DFT results

With GGA-PBEsol, we obtain for the (11-20) surface of millerite (NiS) (R3m) (9.4 Å film) a work function Φ of 5.3 eV.